DFT results

formula & space group & method & remark & result \\
\hline
InGa3P2As2 & R3m & hybrid DFT (HSE06) & - & formation energy -0.41 eV per atom \\
Y2Fe2BC & Imma & DFT (r2SCAN) & - & calculated band gap 0.00 eV \\
Nb5Mo intermetallic & Cmmm & r2SCAN-L & - & volume 17.7 Å³ per atom \\
Y2AgGe (yttrium silver germanide) & Amm2 & HSE03 & without LO-TO splitting & highest zone-center phonon 180 cm⁻¹ \\